PaInTl₂Se₄ in P2/m by r²SCAN+rVV10 => ΔEf -0.91 eV atom⁻¹
InZn₆Sr₂ in P3̄m1 by r²SCAN => ΔEf -0.25 eV atom⁻¹
Mo₁₃W₃ in Amm2 by r²SCAN => N(EF) including spin-orbit coupling 0.50 per eV per atom
HgTl₂SiF₆ in C2/m by r²SCAN => energy spacing of the two uppermost valence bands 1.73 eV